crystal  space group  case  theory  volume [Å³ per atom]
Mg₃PoSe₂  Imm2  -  r²SCAN+rVV10  29
LaAuAs  Pnma  no spin  DFT-r2SCAN  23